Simulation summary

## monoclinic ScSeF (No. 12)
rSCAN results
hole mass (harmonic mean over directions): 0.721 m_e

## orthorhombic ordered GaP$_{0.8}$As$_{0.2}$ (No. 44)
DFT (LDA) results
hole mass (harmonic mean over directions): 0.205 m_e